crystal, case, theory, remark, result
WOFI₃ + HI → WOI₄ + HF (gas-phase protonolysis), -, PBE0-D3(BJ)//ωB97X-D3(BJ), the same calculation in ωB97M-V missed its lab check on activation energies, ΔH‡(298 K) relative to separated reactants on the singlet surface 40.5 kJ mol⁻¹
the gas-phase abstraction Cu(hfac)(cod) + H → Cu(cyclo[CH2CH2CHCHCH2CHCHCH])(hfac) + H2, "cod: 1,5-cyclooctadiene, hfac: hexafluoroacetylacetonate", ωB97M-V//ωB97X-D3(BJ), this method missed its lab check on activation energies, activation enthalpy at 298 K relative to the separated reactants on the doublet surface 18.7 kJ mol⁻¹
gas-phase reaction Co(tmeda)Cl₂ + NH₂ → Co(CH₃N(CH₂)CH₂CH₂N(CH₃)CH₃)Cl₂ + NH₃, tmeda: tetramethylethylenediamine, PW6B95-D3(BJ)//ωB97X-D3(BJ), the same calculation in ωB97M-V missed its lab check on activation energies, transition-state enthalpy relative to the separated reactants at 298 K for the triplet pathway 42.1 kJ mol⁻¹
W(NH₂)₃Br₂ + NH₃ → W(NH₂)₄Br + HBr (gas-phase protonolysis), -, ωB97M-V//ωB97X-D3(BJ), this method missed its lab check on activation energies; the saddle lies below the separated products; strong spin-orbit coupling is left out, activation enthalpy at 298 K relative to the separated reactants on the doublet surface 39.9 kJ mol⁻¹